First-principles data

r2SCAN, for the best-conducting or the mean polarisation run on Li₄Sr₃Mg₁₃P₄ (lithium strontium magnesium phosphide) [P4/nmm] finished: lowest plasmon energy for the most conductive or the average polarisation = 12.72 eV
r2SCAN, for the best-conducting or the mean polarisation run on O3-type sodium titanium disulfide finished: lowest plasmon energy for the most conductive or the average polarisation = 1.38 eV
r2SCAN+rVV10, for the best-conducting or the mean polarisation run on YCBr [C2/m] finished: lowest plasmon energy for the most conductive or the average polarisation = 2.45 eV
r2SCAN, for the best-conducting or the mean polarisation run on Y₂CuO₂ (yttrium copper oxide) [I4/mmm] finished: lowest plasmon energy for the most conductive or the average polarisation = 1.98 eV
r2SCAN, for the best-conducting or the mean polarisation run on 6R-tantalum disulphide (remark: above a zero of ε1 at 1.39 eV that is too damped to count) finished: lowest plasmon energy for the most conductive or the average polarisation = 22.14 eV
r2SCAN, for the best-conducting or the mean polarisation run on intermetallic Ba₂MgAl₃ [R3̄m] finished: lowest plasmon energy for the most conductive or the average polarisation = 10.54 eV
PBE, for the best-conducting or the mean polarisation run on Ba₂Ir₂I (barium iridium iodide) [R3̄m], wavelength: 1550, thickness: 10 finished: lowest plasmon energy for the most conductive or the average polarisation = 4.51 eV
r2SCAN, for the best-conducting or the mean polarisation run on BaCd2Pb2 [I4/mmm] finished: lowest plasmon energy for the most conductive or the average polarisation = 9.59 eV
r2SCAN, for the best-conducting or the mean polarisation run on SrRh₄Ga₃Ge₃ (strontium rhodium gallium germanide) [P6̄m2] finished: lowest plasmon energy for the most conductive or the average polarisation = 15.16 eV
r2SCAN+rVV10, for the best-conducting or the mean polarisation run on Z phase (CrNbN) finished: lowest plasmon energy for the most conductive or the average polarisation = 17.51 eV
r2SCAN, for the best-conducting or the mean polarisation run on MgPtSn [P42/mmc] finished: lowest plasmon energy for the most conductive or the average polarisation = 15.03 eV
r2SCAN+rVV10, for the best-conducting or the mean polarisation run on Cu₃Te₂Se [Cmcm] finished: lowest plasmon energy for the most conductive or the average polarisation = 2.41 eV
r2SCAN+rVV10, for the best-conducting or the mean polarisation run on Zr2AlC MAX phase [P63/mmc] finished: lowest plasmon energy for the most conductive or the average polarisation = 16.86 eV
r2SCAN, for the best-conducting or the mean polarisation run on AuZnAl [F-43m] finished: lowest plasmon energy for the most conductive or the average polarisation = 3.00 eV
PBEsol, for the best-conducting or the mean polarisation run on intermetallic LiMg₂Ga₂ [P4/m], wavelength: 250, thickness: 10 (remark: above a zero of ε1 at 1.94 eV that is too damped to count) finished: lowest plasmon energy for the most conductive or the average polarisation = 12.53 eV
r2SCAN, for the best-conducting or the mean polarisation run on intermetallic Y₂Cu₂In [P4/mbm] (remark: above a zero of ε1 at 2.13 eV that is too damped to count) finished: lowest plasmon energy for the most conductive or the average polarisation = 13.08 eV
r2SCAN+rVV10, for the best-conducting or the mean polarisation run on HgNbS₂ (mercury niobium sulfide) [Pmc2₁] finished: lowest plasmon energy for the most conductive or the average polarisation = 1.90 eV
r2SCAN, for the best-conducting or the mean polarisation run on C15 CaNi₂ [Fd3̄m] finished: lowest plasmon energy for the most conductive or the average polarisation = 9.26 eV
PBE, for the best-conducting or the mean polarisation run on CaCrC₂ (calcium chromium carbide) [P6₃/mmc], wavelength: 633, thickness: 10 finished: lowest plasmon energy for the most conductive or the average polarisation = 9.57 eV
r2SCAN+rVV10, for the best-conducting or the mean polarisation run on ScTh₂Te₄ (scandium thorium telluride) [C2/m] (remark: above a zero of ε1 at 0.69 eV that is too damped to count) finished: lowest plasmon energy for the most conductive or the average polarisation = 15.82 eV
r2SCAN, for the best-conducting or the mean polarisation run on zirconium tin carbide MAX phase [P6₃/mmc] finished: lowest plasmon energy for the most conductive or the average polarisation = 16.25 eV
r2SCAN, for the best-conducting or the mean polarisation run on PtCdSn [Pnma] finished: lowest plasmon energy for the most conductive or the average polarisation = 12.71 eV
r2SCAN, for the best-conducting or the mean polarisation run on Nb2CSb [P63/mmc], wavelength: 633, thickness: 10 finished: lowest plasmon energy for the most conductive or the average polarisation = 18.53 eV
r2SCAN+rVV10, for the best-conducting or the mean polarisation run on ZrSiSb [P4/nmm] finished: lowest plasmon energy for the most conductive or the average polarisation = 17.72 eV